[rev-vdW-DF2] splitting of adsorbed SiHN(C(CH3)(NCH3))(CH3) into surface-bound SiH and N,N'-dimethylacetamidinate fragments on the (111) face of iridium, Me-amd: N,N'-dimethylacetamidinate (remark: this method missed its lab check): activation energy (E_a) relative to the adsorbed reactant state = 0.23 eV